DFT results

With DFT-LDA, we obtain for a (10$\bar{1}$0)-oriented surface of NbTiSi (P$\bar{6}$2m) (17.6 Å thick) an electronic DOS in a window of about ±0.2 eV centered on the Fermi energy of 0.744 states/eV per atom.
Calculations on AgBa$_2$SbO$_6$ (I4/m) with HSE03 (remark: doubtful) yield a directional harmonic mean hole mass ⟨1/m$_h$*⟩⁻¹ of 2.092 m_e.
Calculations on InAgMgSe$_3$ (Cm) with SCAN yield a m$_e$* of 0.12 m_e.
Calculations on a bismuth dopant on a selenium site (3-fold site) in TiSe$_5$ (Cmcm) (3.33% Bi substitution) with r²SCAN0 (remark: doubtful) yield a total spin magnetic moment of the cell of 0.000 μB and a maximum local spin moment of 0.269 μB.